Simulation summary

r2SCAN-D4//ωB97X-D3(BJ) predicts that the gas-phase dissociative ionization e⁻ + LaH(OEt)2 → LaH(OEt)⁺ + OEt + 2 e⁻ (remark: not checked against measurements; a structure keeps a stray imaginary mode) has a thermodynamic threshold energy at 0 K of 9.62 eV. PBE0-D3(BJ)//ωB97X-D3(BJ) predicts that the gas-phase dissociative electron attachment e⁻ + ScCl2(NMe2) → ScCl(NMe2)⁻ + Cl (remark: not checked against measurements) has a thermodynamic threshold energy at 0 K of 4.53 eV. PBE0-D3(BJ)//ωB97X-D3(BJ) predicts that the gas-phase dissociative ionization e⁻ + PdCp2 → PdCp⁺ + Cp + 2 e⁻ (remark: not checked against measurements; a ground state's spin is unsure) has a thermodynamic threshold energy at 0 K of 9.32 eV. PBE0-D3(BJ)//ωB97X-D3(BJ) gives the gas-phase dissociative ionization e⁻ + SbCl2(NEtMe) → SbCl2⁺ + NEtMe + 2 e⁻ (remark: not checked against measurements) a thermodynamic threshold energy at 0 K of 10.61 eV. CCSD(T)//ωB97X-D3(BJ) gives the gas-phase dissociative ionization e⁻ + Hnacnac → CH3NC(CH3)CHCCH3 + NHMe⁺ (rearranged) + 2 e⁻ (parent molecule: N,N'-dimethyl-2,4-pentanediimine (enamine)) a thermodynamic threshold energy at 0 K of 10.34 eV. PBE0-D3(BJ)//ωB97X-D3(BJ) predicts that the gas-phase dissociative electron attachment e⁻ + Y(NMe2)2(OH) → Y(NMe2)2⁻ + OH (remark: not checked against measurements) has a thermodynamic threshold energy at 0 K of 4.55 eV. PBE0-D3(BJ)//ωB97X-D3(BJ) predicts that the gas-phase ion-pair formation e⁻ + Ti(CH2Ph)Cl3 → Ti(CH2Ph)Cl2⁺ (rearranged) + Cl⁻ + e⁻ (remark: not checked against measurements) has a thermodynamic threshold energy at 0 K of 7.09 eV. r2SCAN-D4//ωB97X-D3(BJ) predicts that the gas-phase dissociative electron attachment e⁻ + Mg(SiMe3)2 → Mg(SiMe3)⁻ + SiMe3 (remark: not checked against measurements) has a thermodynamic threshold energy at 0 K of 1.25 eV. r2SCAN-D4//ωB97X-D3(BJ) gives the gas-phase dissociative ionization e⁻ + SiMe3(hfac) → SiMe3 + hfac⁺ (rearranged) + 2 e⁻ (hfac: hexafluoroacetylacetonato) (remark: not checked against measurements) a thermodynamic threshold energy at 0 K of 14.42 eV. PBE0-D3(BJ)//ωB97X-D3(BJ) predicts that the gas-phase dissociative ionization e⁻ + TaCl4(Me-amd) → TaCl4 + Me-amd⁺ (rearranged) + 2 e⁻ (Me-amd: N,N'-dimethylacetamidinato) (remark: not checked against measurements) has a thermodynamic threshold energy at 0 K of 12.19 eV. r2SCAN-D4//ωB97X-D3(BJ) predicts that the gas-phase dissociative ionization e⁻ + SeH(NMe2) → SeH + NMe2⁺ (rearranged) + 2 e⁻ (remark: not checked against measurements) has a thermodynamic threshold energy at 0 K of 7.81 eV. r2SCAN-D4//ωB97X-D3(BJ) gives the gas-phase ion-pair formation e⁻ + Co(CO)2(NO)(NMe3) → Co(CO)2(NO)⁻ + NMe3⁺ + e⁻ (remark: not checked against measurements) a thermodynamic threshold energy at 0 K of 6.71 eV. B2GP-PLYP-D3(BJ)//ωB97X-D3(BJ) gives the gas-phase dissociative ionization e⁻ + SbCl2(SMe) → SbCl2 + SMe⁺ (rearranged) + 2 e⁻ (remark: not checked against measurements) a thermodynamic threshold energy at 0 K of 10.44 eV. ωB97M-V//ωB97X-D3(BJ) gives the gas-phase dissociative ionization e⁻ + YH(NEtMe)2 → YH(NEtMe)⁺ (rearranged) + NEtMe + 2 e⁻ (remark: not checked against measurements) a thermodynamic threshold energy at 0 K of 9.04 eV. CCSD(T)//ωB97X-D3(BJ) predicts that the gas-phase ion-pair formation e⁻ + Se(NH2)(NHtBu) → Se(NHtBu)⁺ + NH2⁻ + e⁻ (remark: not checked against measurements) has a thermodynamic threshold energy at 0 K of 9.16 eV. r2SCAN-D4//ωB97X-D3(BJ) predicts that the gas-phase dissociative electron attachment e⁻ + WCl5(OtBu) → WCl4(OtBu)⁻ + Cl (remark: not checked against measurements) has a thermodynamic threshold energy at 0 K of 0.21 eV. ωB97M-V//ωB97X-D3(BJ) predicts that the gas-phase dissociative ionization e⁻ + TiCl(NMe2) → TiCl + NMe2⁺ (rearranged) + 2 e⁻ (remark: not checked against measurements) has a thermodynamic threshold energy at 0 K of 9.25 eV. PBE0-D3(BJ)//ωB97X-D3(BJ) gives the gas-phase ion-pair formation e⁻ + SbMe2Ph → SbMe2⁺ + Ph⁻ + e⁻ (remark: not checked against measurements) a thermodynamic threshold energy at 0 K of 9.48 eV. r2SCAN-D4//ωB97X-D3(BJ) gives the gas-phase ion-pair formation e⁻ + Pd(OH)(hfac) → Pd(hfac)⁺ + OH⁻ + e⁻ (hfac: hexafluoroacetylacetonato) (remark: not checked against measurements) a thermodynamic threshold energy at 0 K of 9.38 eV. CCSD(T)//ωB97X-D3(BJ) predicts that the gas-phase dissociative ionization e⁻ + SnEtCl3 → SnEtCl2⁺ + Cl + 2 e⁻ (remark: not checked against measurements) has a thermodynamic threshold energy at 0 K of 11.43 eV. CCSD(T)//ωB97X-D3(BJ) predicts that the gas-phase dissociative electron attachment e⁻ + YCl2(NMe2) → YCl(NMe2) + Cl⁻ (remark: not checked against measurements) has a thermodynamic threshold energy at 0 K of 1.87 eV. B2GP-PLYP-D3(BJ)//ωB97X-D3(BJ) predicts that the gas-phase dissociative electron attachment e⁻ + As(OH)(OiPr)2 → As(OH)(OiPr)⁻ + OiPr (remark: not checked against measurements) has a thermodynamic threshold energy at 0 K of 2.66 eV. r2SCAN-D4//ωB97X-D3(BJ) predicts that the gas-phase dissociative electron attachment e⁻ + SiMe3(hfac) → SiMe3 + hfac⁻ (hfac: hexafluoroacetylacetonato) (remark: not checked against measurements) has a thermodynamic threshold energy at 0 K of 0.34 eV. r2SCAN-D4//ωB97X-D3(BJ) gives the gas-phase dissociative ionization e⁻ + AsMe2(NiPr2) → AsMe2⁺ + NiPr2 + 2 e⁻ (remark: not checked against measurements) a thermodynamic threshold energy at 0 K of 10.01 eV.